Calculated properties

DFT (PBE) gives monoclinic CuAgSr4O8 (C2/m) (-3% biaxial strain in the (001) plane) an a of 12.65 Å, a b of 3.903 Å, a unit cell dimension c of 8.110 Å, a crystal density of 5.619 g/cm³, an average nearest-neighbor distance ⟨d_NN⟩ of 2.083 Å and a shortest O–neighbor distance in the first coordination shell of 1.923 Å. DFT (PBEsol) predicts that rhombohedral LiInO2 (lithium indate) (R-3m) (+1.5% uniaxial strain along [0001], other dimensions held) has an average nearest-neighbor distance ⟨d_NN⟩ of 2.213 Å, a shortest Li–neighbor distance in the first coordination shell of 2.258 Å and a longest Li–X distance (X = first-shell neighbor) of 2.258 Å.